[GGA-PBEsol] AgAs2AuBa2 [P-6m2]: density of states within about 0.2 eV of the Fermi level = 0.059 states/eV per atom, shear modulus (Hill average) = 33.66 GPa, Young's modulus (Hill average) = 84.19 GPa, elastic constant C11 = 124.5 GPa, elastic constant C12 = 44.22 GPa, elastic constant C13 = 30.02 GPa
[vdW-DF3-opt2] (11-20) Ga2Ru3V3 surface [R3m], 10.5 Å thin film: density of states within about 0.2 eV of the Fermi level = 0.878 states/eV per atom
[GGA-PBEsol] (100) Ag2GaSiSr surface [I4mm], 6.7 Å thin film: density of states within about 0.2 eV of the Fermi level = 0.563 states/eV per atom
[optPBE-vdW] (001) Cu3Pt2 surface [P4_2/m], 7.6 Å thin film: density of states within about 0.2 eV of the Fermi level = 0.744 states/eV per atom